Relaxed structures from a DFT study of these cases:
- H2O adsorbed on a full inhibitor layer of acetylacetone (enol) (bound by Hacac → C5H7O2* + ½ H2; 2.4 per nm²) on bare Pt(111)
- the reaction C5H7O2* + H2O → Hacac + OH* at a full inhibitor layer of acetylacetone (enol) (bound by Hacac → C5H7O2* + ½ H2; 2.4 per nm²) on bare Pt(111)

They can include metastable forms and reference structures, such as a clean host or a free molecule. Learned potentials proposed many of the starting structures, and made any amorphous part.

A slab (C20H30O9Pt100), relaxed in r2SCAN+rVV10 with the first 50 atoms held:
159
Lattice="13.878 0 0 -6.939 12.0187 0 0 0 27.5" pbc="T T F"
Pt 0 1.602 6
Pt 2.776 1.602 6
Pt 5.551 1.602 6
Pt 8.327 1.602 6
Pt 11.102 1.602 6
Pt -1.388 4.006 6
Pt 1.388 4.006 6
Pt 4.163 4.006 6
Pt 6.939 4.006 6
Pt 9.715 4.006 6
Pt -2.776 6.41 6
Pt 0 6.41 6
Pt 2.776 6.41 6
Pt 5.551 6.41 6
Pt 8.327 6.41 6
Pt -4.163 8.814 6
Pt -1.388 8.814 6
Pt 1.388 8.814 6
Pt 4.163 8.814 6
Pt 6.939 8.814 6
Pt -5.551 11.217 6
Pt -2.776 11.217 6
Pt 0 11.217 6
Pt 2.776 11.217 6
Pt 5.551 11.217 6
Pt 1.388 0.801 8.266
Pt 4.163 0.801 8.266
Pt 6.939 0.801 8.266
Pt 9.715 0.801 8.266
Pt 12.49 0.801 8.266
Pt 0 3.205 8.266
Pt 2.776 3.205 8.266
Pt 5.551 3.205 8.266
Pt 8.327 3.205 8.266
Pt 11.102 3.205 8.266
Pt -1.388 5.609 8.266
Pt 1.388 5.609 8.266
Pt 4.163 5.609 8.266
Pt 6.939 5.609 8.266
Pt 9.715 5.609 8.266
Pt -2.776 8.012 8.266
Pt 0 8.012 8.266
Pt 2.776 8.012 8.266
Pt 5.551 8.012 8.266
Pt 8.327 8.012 8.266
Pt -4.163 10.416 8.266
Pt -1.388 10.416 8.266
Pt 1.388 10.416 8.266
Pt 4.163 10.416 8.266
Pt 6.939 10.416 8.266
Pt 11.11 0.001 10.472
Pt -1.377 2.427 10.532
Pt 1.409 2.389 10.545
Pt 4.15 2.373 10.521
Pt 6.932 2.431 10.542
Pt 9.72 2.399 10.488
Pt 0.002 4.786 10.534
Pt 2.779 4.8 10.489
Pt 8.317 4.788 10.527
Pt -4.141 7.186 10.5
Pt -1.384 7.191 10.508
Pt 1.404 7.231 10.514
Pt 4.191 7.187 10.531
Pt 6.937 7.199 10.516
Pt -5.545 9.631 10.514
Pt -2.76 9.605 10.475
Pt 2.779 9.592 10.533
Pt 5.553 9.613 10.493
Pt -6.928 12.017 10.531
Pt -1.356 12.007 10.51
Pt 1.378 12.012 10.527
Pt -2.749 4.806 10.557
Pt 5.57 4.803 10.562
Pt 0.041 9.614 10.55
Pt -4.178 12.014 10.551
Pt 9.704 3.984 12.748
Pt 0.049 6.409 12.735
Pt 8.354 6.42 12.737
Pt -1.375 8.787 12.728
Pt -2.746 11.174 12.72
Pt 2.824 11.227 12.743
Pt -0.018 1.593 12.775
Pt 5.555 1.59 12.774
Pt 8.346 1.588 12.77
Pt 11.094 1.577 12.782
Pt 1.396 3.994 12.796
Pt 4.145 3.972 12.758
Pt 2.777 6.374 12.777
Pt -4.156 8.799 12.75
Pt 4.195 8.819 12.779
Pt 6.952 8.795 12.757
Pt 5.539 11.212 12.779
Pt 2.786 1.576 12.936
Pt -2.768 6.421 12.896
Pt 5.524 6.417 12.911
Pt -5.568 11.173 12.925
Pt -0.007 11.219 12.917
Pt -1.393 3.965 12.97
Pt 6.939 3.99 12.98
Pt 1.437 8.799 12.963
C 2.719 1.37 15.018
C -2.765 6.447 14.997
C 5.388 6.353 14.999
C -0.229 11.017 15.002
H 3.219 4.038 15.134
C -1.751 4.136 15.113
C 6.75 4.228 15.136
C 1.259 8.988 15.11
H -1.07 10.343 15.146
C -5.663 11.315 15.084
H 8.163 1.608 15.21
H 11.107 3.76 15.183
H 4.507 5.756 15.213
H -6.527 11.969 15.172
H 1.84 1.951 15.302
H 5.809 3.696 15.277
C -1.663 5.573 15.276
C 6.608 5.669 15.306
H 10.155 6.012 15.252
H 0.356 8.398 15.26
C 1.043 10.419 15.274
C -4.392 11.979 15.26
H 12.285 1.403 15.399
H 5.335 7.363 15.395
H -2.63 7.459 15.371
H 5.967 9.748 15.399
H -0.384 11.992 15.446
H 3.636 1.756 15.453
H 2.159 6.371 15.479
O -0.547 6.103 15.716
O 2.016 11.178 15.706
O -3.363 11.294 15.683
C -0.758 3.33 15.825
C 7.9 3.613 15.817
O 7.599 6.368 15.786
C 2.436 8.452 15.819
C 8.065 10.012 15.758
H -3.717 10.336 15.83
H 2.817 10.555 15.839
H 0.085 5.324 15.879
H 8.34 5.691 15.987
O -4.816 9.331 16.048
C 7.869 2.158 16.118
O 3.306 4.107 16.102
O 3.418 9.17 16.076
C 12.72 1.952 16.242
O 0.346 3.804 16.158
O 8.884 4.292 16.169
C 6.7 9.612 16.199
C 2.371 7.051 16.311
H 6.862 1.835 16.386
H 2.414 3.898 16.409
H 6.707 8.586 16.555
H -0.309 1.419 16.665
H 3.296 6.761 16.797
H 8.582 1.918 16.904
H 11.938 2.042 17.004
H 1.539 6.966 17.016
H 6.398 10.276 17.018

A slab (C20H30O9Pt100), relaxed in r2SCAN+rVV10 with the first 50 atoms held:
159
Lattice="13.878 0 0 -6.939 12.0187 0 0 0 27.5" pbc="T T F"
Pt 0 1.602 6
Pt 2.776 1.602 6
Pt 5.551 1.602 6
Pt 8.327 1.602 6
Pt 11.102 1.602 6
Pt -1.388 4.006 6
Pt 1.388 4.006 6
Pt 4.163 4.006 6
Pt 6.939 4.006 6
Pt 9.715 4.006 6
Pt -2.776 6.41 6
Pt 0 6.41 6
Pt 2.776 6.41 6
Pt 5.551 6.41 6
Pt 8.327 6.41 6
Pt -4.163 8.814 6
Pt -1.388 8.814 6
Pt 1.388 8.814 6
Pt 4.163 8.814 6
Pt 6.939 8.814 6
Pt -5.551 11.217 6
Pt -2.776 11.217 6
Pt 0 11.217 6
Pt 2.776 11.217 6
Pt 5.551 11.217 6
Pt 1.388 0.801 8.266
Pt 4.163 0.801 8.266
Pt 6.939 0.801 8.266
Pt 9.715 0.801 8.266
Pt 12.49 0.801 8.266
Pt 0 3.205 8.266
Pt 2.776 3.205 8.266
Pt 5.551 3.205 8.266
Pt 8.327 3.205 8.266
Pt 11.102 3.205 8.266
Pt -1.388 5.609 8.266
Pt 1.388 5.609 8.266
Pt 4.163 5.609 8.266
Pt 6.939 5.609 8.266
Pt 9.715 5.609 8.266
Pt -2.776 8.012 8.266
Pt 0 8.012 8.266
Pt 2.776 8.012 8.266
Pt 5.551 8.012 8.266
Pt 8.327 8.012 8.266
Pt -4.163 10.416 8.266
Pt -1.388 10.416 8.266
Pt 1.388 10.416 8.266
Pt 4.163 10.416 8.266
Pt 6.939 10.416 8.266
Pt 11.111 0.001 10.474
Pt -1.38 2.427 10.531
Pt 1.407 2.391 10.537
Pt 4.155 2.373 10.517
Pt 6.935 2.428 10.54
Pt 9.721 2.398 10.489
Pt -0.002 4.788 10.529
Pt 2.78 4.8 10.484
Pt 8.319 4.789 10.529
Pt -4.146 7.188 10.501
Pt -1.389 7.192 10.508
Pt 1.404 7.23 10.509
Pt 4.194 7.187 10.532
Pt 6.934 7.198 10.522
Pt -5.546 9.633 10.518
Pt -2.763 9.606 10.476
Pt 2.781 9.591 10.535
Pt 5.554 9.613 10.495
Pt -6.927 12.017 10.53
Pt -1.355 12.003 10.512
Pt 1.379 12.008 10.527
Pt -2.751 4.807 10.558
Pt 5.573 4.8 10.559
Pt 0.041 9.612 10.551
Pt -4.175 12.017 10.551
Pt 0.045 6.41 12.729
Pt 8.347 6.42 12.742
Pt -1.38 8.787 12.728
Pt -2.747 11.175 12.725
Pt 2.827 11.224 12.745
Pt -0.02 1.597 12.77
Pt 5.557 1.582 12.773
Pt 8.349 1.58 12.77
Pt 11.096 1.576 12.785
Pt 1.394 4 12.783
Pt 4.147 3.972 12.75
Pt 9.704 3.981 12.75
Pt 2.777 6.375 12.769
Pt -4.16 8.803 12.753
Pt 4.2 8.816 12.781
Pt 6.952 8.796 12.762
Pt 5.544 11.212 12.78
Pt 2.788 1.591 12.921
Pt -2.777 6.422 12.897
Pt 5.522 6.407 12.923
Pt -5.561 11.185 12.927
Pt -0.006 11.211 12.922
Pt -1.395 3.97 12.969
Pt 6.945 3.979 12.975
Pt 1.437 8.793 12.956
C 2.705 1.519 15.015
C 5.328 6.244 15.005
C -2.819 6.447 15
C -0.205 10.986 15.006
C -1.737 4.166 15.115
C 6.754 4.164 15.137
C 1.259 8.94 15.109
H -1.052 10.319 15.148
C -5.602 11.409 15.08
H 0.446 0.01 15.159
H 8.163 1.579 15.174
H 11.135 3.757 15.198
H 4.469 5.596 15.165
H 10.111 5.979 15.236
H 0.349 8.358 15.246
C 2.579 0.111 15.279
H 1.804 2.084 15.25
H 5.829 3.6 15.258
C -1.693 5.606 15.273
C 6.567 5.597 15.319
C 1.059 10.37 15.28
H 12.354 1.45 15.429
H 3.602 1.958 15.442
H 2.152 6.294 15.432
H 5.221 7.236 15.436
H -2.721 7.462 15.377
H 6.062 9.844 15.366
H -0.349 11.959 15.459
O -0.589 6.169 15.706
C -5.713 10.099 15.743
O 2.041 11.116 15.718
O -3.316 11.485 15.726
C -0.71 3.395 15.813
C 7.917 3.577 15.82
O 7.533 6.322 15.816
C 2.432 8.379 15.802
H 2.834 10.484 15.847
H 0.07 5.411 15.853
H -3.638 10.514 15.87
H 8.293 5.666 16.016
C 7.927 2.119 16.106
O 0.39 3.902 16.122
O 3.421 9.082 16.072
O -4.694 9.461 16.062
C 6.808 9.62 16.133
O 8.875 4.283 16.191
C -1.066 2.011 16.251
C 2.358 6.967 16.273
H 6.943 1.781 16.436
H 6.837 8.556 16.351
H -0.191 1.495 16.641
H 2.354 3.855 16.641
H 8.692 1.879 16.842
H 3.278 6.671 16.764
O 3.266 3.977 16.943
H 12.062 2.092 17.045
H 1.523 6.877 16.975
H 6.513 10.16 17.042
H 3.208 3.903 17.899

A slab (C20H28O8Pt100), relaxed in r2SCAN+rVV10 with the first 50 atoms held:
156
Lattice="13.878 0 0 -6.939 12.0187 0 0 0 27.5" pbc="T T F"
Pt 0 1.602 6
Pt 2.776 1.602 6
Pt 5.551 1.602 6
Pt 8.327 1.602 6
Pt 11.102 1.602 6
Pt -1.388 4.006 6
Pt 1.388 4.006 6
Pt 4.163 4.006 6
Pt 6.939 4.006 6
Pt 9.715 4.006 6
Pt -2.776 6.41 6
Pt 0 6.41 6
Pt 2.776 6.41 6
Pt 5.551 6.41 6
Pt 8.327 6.41 6
Pt -4.163 8.814 6
Pt -1.388 8.814 6
Pt 1.388 8.814 6
Pt 4.163 8.814 6
Pt 6.939 8.814 6
Pt -5.551 11.217 6
Pt -2.776 11.217 6
Pt 0 11.217 6
Pt 2.776 11.217 6
Pt 5.551 11.217 6
Pt 1.388 0.801 8.266
Pt 4.163 0.801 8.266
Pt 6.939 0.801 8.266
Pt 9.715 0.801 8.266
Pt 12.49 0.801 8.266
Pt 0 3.205 8.266
Pt 2.776 3.205 8.266
Pt 5.551 3.205 8.266
Pt 8.327 3.205 8.266
Pt 11.102 3.205 8.266
Pt -1.388 5.609 8.266
Pt 1.388 5.609 8.266
Pt 4.163 5.609 8.266
Pt 6.939 5.609 8.266
Pt 9.715 5.609 8.266
Pt -2.776 8.012 8.266
Pt 0 8.012 8.266
Pt 2.776 8.012 8.266
Pt 5.551 8.012 8.266
Pt 8.327 8.012 8.266
Pt -4.163 10.416 8.266
Pt -1.388 10.416 8.266
Pt 1.388 10.416 8.266
Pt 4.163 10.416 8.266
Pt 6.939 10.416 8.266
Pt 0.013 -0.001 10.531
Pt -1.381 2.425 10.527
Pt 1.408 2.391 10.538
Pt 4.156 2.372 10.518
Pt 6.935 2.426 10.538
Pt 9.718 2.396 10.487
Pt -0.005 4.785 10.531
Pt 2.778 4.799 10.484
Pt 8.316 4.793 10.525
Pt -4.145 7.194 10.502
Pt -1.389 7.193 10.508
Pt 1.403 7.226 10.509
Pt 4.195 7.188 10.532
Pt 6.936 7.203 10.522
Pt -5.544 9.64 10.523
Pt -2.763 9.61 10.478
Pt 2.781 9.587 10.537
Pt 5.556 9.613 10.495
Pt -1.353 12.001 10.514
Pt 1.38 12.004 10.528
Pt 4.172 12.015 10.473
Pt 2.766 0.003 10.559
Pt -2.755 4.809 10.55
Pt 5.573 4.802 10.557
Pt 0.041 9.609 10.551
Pt 4.15 3.975 12.746
Pt 9.7 3.984 12.74
Pt 0.04 6.404 12.732
Pt 8.351 6.427 12.74
Pt -1.38 8.786 12.729
Pt -2.744 11.179 12.731
Pt 2.827 11.219 12.748
Pt -0.022 1.6 12.77
Pt 5.561 1.578 12.775
Pt 8.349 1.574 12.768
Pt 11.093 1.57 12.777
Pt 1.387 4.002 12.784
Pt 2.78 6.372 12.766
Pt -4.157 8.81 12.758
Pt 4.204 8.817 12.782
Pt 6.957 8.805 12.765
Pt 5.548 11.211 12.782
Pt 2.79 1.606 12.936
Pt -2.773 6.424 12.894
Pt 5.53 6.412 12.919
Pt -5.555 11.2 12.939
Pt -0.001 11.201 12.927
Pt -1.408 3.964 12.964
Pt 6.949 3.977 12.964
Pt 1.439 8.778 12.957
C 2.718 1.614 15.037
C 5.349 6.237 15
C -2.772 6.438 14.993
C -0.165 10.935 15.007
H 11.018 3.748 15.136
C -1.829 4.095 15.09
C 6.766 4.15 15.132
H 4.483 5.591 15.135
C 1.26 8.857 15.118
C -5.565 11.486 15.084
H 0.478 0.079 15.168
H 8.273 1.56 15.199
H 5.842 3.581 15.233
H 10.131 6.034 15.243
H 0.341 8.286 15.243
H -1.025 10.286 15.154
C 2.609 0.205 15.296
H 1.825 2.187 15.284
C -1.701 5.525 15.279
C 6.583 5.582 15.316
C 1.087 10.289 15.285
H 12.141 1.345 15.366
H 3.63 2.048 15.441
H 2.108 6.186 15.44
H 5.234 7.223 15.444
H -2.609 7.443 15.376
H 6.095 9.986 15.412
H -0.282 11.905 15.476
O -0.578 6.008 15.748
C -5.659 10.17 15.736
O 2.083 11.019 15.718
O -3.281 11.586 15.743
C -0.874 3.254 15.823
C 7.923 3.555 15.814
O 7.552 6.3 15.815
C 2.425 8.271 15.807
H 0.02 5.194 15.918
H 2.864 10.376 15.85
H -3.596 10.61 15.882
H 8.309 5.638 16.015
C 7.928 2.096 16.1
O 3.426 8.954 16.075
O -4.632 9.548 16.062
C 6.87 9.653 16.106
C 12.551 1.888 16.225
O 0.233 3.694 16.181
O 8.883 4.257 16.189
H 6.896 8.568 16.171
H 6.924 1.736 16.325
C 2.325 6.857 16.28
H -0.51 1.336 16.687
H 3.244 6.562 16.779
H 8.617 1.872 16.912
H 11.737 1.999 16.95
H 1.487 6.783 16.978
H 6.629 10.049 17.1

A slab (C15H22O7Pt100), relaxed in r2SCAN+rVV10 with the first 50 atoms held:
144
Lattice="13.878 0 0 -6.939 12.0187 0 0 0 27.5" pbc="T T F"
Pt 0 1.602 6
Pt 2.776 1.602 6
Pt 5.551 1.602 6
Pt 8.327 1.602 6
Pt 11.102 1.602 6
Pt -1.388 4.006 6
Pt 1.388 4.006 6
Pt 4.163 4.006 6
Pt 6.939 4.006 6
Pt 9.715 4.006 6
Pt -2.776 6.41 6
Pt 0 6.41 6
Pt 2.776 6.41 6
Pt 5.551 6.41 6
Pt 8.327 6.41 6
Pt -4.163 8.814 6
Pt -1.388 8.814 6
Pt 1.388 8.814 6
Pt 4.163 8.814 6
Pt 6.939 8.814 6
Pt -5.551 11.217 6
Pt -2.776 11.217 6
Pt 0 11.217 6
Pt 2.776 11.217 6
Pt 5.551 11.217 6
Pt 1.388 0.801 8.266
Pt 4.163 0.801 8.266
Pt 6.939 0.801 8.266
Pt 9.715 0.801 8.266
Pt 12.49 0.801 8.266
Pt 0 3.205 8.266
Pt 2.776 3.205 8.266
Pt 5.551 3.205 8.266
Pt 8.327 3.205 8.266
Pt 11.102 3.205 8.266
Pt -1.388 5.609 8.266
Pt 1.388 5.609 8.266
Pt 4.163 5.609 8.266
Pt 6.939 5.609 8.266
Pt 9.715 5.609 8.266
Pt -2.776 8.012 8.266
Pt 0 8.012 8.266
Pt 2.776 8.012 8.266
Pt 5.551 8.012 8.266
Pt 8.327 8.012 8.266
Pt -4.163 10.416 8.266
Pt -1.388 10.416 8.266
Pt 1.388 10.416 8.266
Pt 4.163 10.416 8.266
Pt 6.939 10.416 8.266
Pt -1.375 2.389 10.486
Pt 1.416 2.383 10.546
Pt 4.153 2.375 10.526
Pt 6.932 2.429 10.544
Pt 9.714 2.393 10.496
Pt 0.019 4.793 10.489
Pt 2.788 4.797 10.494
Pt 8.322 4.789 10.526
Pt 11.108 4.793 10.482
Pt -4.155 7.232 10.497
Pt -1.375 7.2 10.482
Pt 1.401 7.226 10.53
Pt 4.194 7.184 10.537
Pt 6.936 7.206 10.519
Pt -2.768 9.613 10.502
Pt 0.031 9.621 10.548
Pt 2.766 9.59 10.542
Pt 5.549 9.608 10.489
Pt -6.926 12.006 10.52
Pt -1.362 12.009 10.517
Pt 1.37 12.015 10.531
Pt 4.157 12.011 10.477
Pt 2.766 0 10.563
Pt 5.576 4.801 10.571
Pt -5.524 9.641 10.577
Pt 8.384 6.409 12.713
Pt -1.386 8.763 12.725
Pt -2.752 11.207 12.741
Pt -0.034 1.63 12.761
Pt 5.568 1.594 12.782
Pt 8.357 1.589 12.775
Pt 11.104 1.603 12.785
Pt -1.373 3.985 12.782
Pt 1.385 3.994 12.792
Pt 4.152 3.979 12.768
Pt 9.76 3.995 12.772
Pt -2.74 6.36 12.758
Pt -0.007 6.36 12.768
Pt 2.771 6.365 12.774
Pt -4.155 8.812 12.848
Pt 4.165 8.815 12.783
Pt 6.925 8.811 12.756
Pt 2.805 11.229 12.752
Pt 5.515 11.221 12.761
Pt 5.531 6.423 12.925
Pt -0.005 11.206 12.929
Pt 2.8 1.593 12.967
Pt 6.968 3.983 12.968
Pt 1.391 8.752 12.954
Pt -5.618 11.238 12.953
H 0.49 0.527 15.034
C 2.852 1.382 15.036
C 5.545 6.37 15.026
O -3.965 8.722 14.972
C -0.129 10.999 15.016
C -5.851 11.63 15.028
C 6.899 4.224 15.118
C 1.087 8.785 15.092
C 6.785 5.675 15.24
H 0.108 8.313 15.172
H -1.058 10.465 15.207
H 8.49 1.597 15.286
H 5.97 3.698 15.333
H 4.666 5.783 15.284
H 1.6 6.046 15.299
H -4.896 8.772 15.335
H -3.656 9.625 15.266
C 1.053 10.223 15.286
C -4.434 11.98 15.328
H 3.85 1.618 15.404
H 2.102 2.087 15.403
H 5.535 7.381 15.424
H 5.347 11.476 15.403
H -0.111 11.982 15.471
O 7.837 6.374 15.562
C 8.104 3.629 15.733
H 8.601 5.692 15.705
O 2.115 10.841 15.733
C 2.171 8.055 15.778
C 7.264 10.568 15.75
O -3.58 11.19 15.757
O 9.114 4.316 15.95
H 2.819 10.117 15.878
O 7.669 9.44 16.011
C 8.093 2.191 16.124
O 3.223 8.63 16.097
C 1.918 6.635 16.167
C 5.896 10.987 16.217
H 7.084 1.841 16.339
H 2.806 6.202 16.622
H 5.345 10.125 16.585
H 1.091 6.61 16.883
H 8.754 2.038 16.976
H 6.005 11.73 17.014
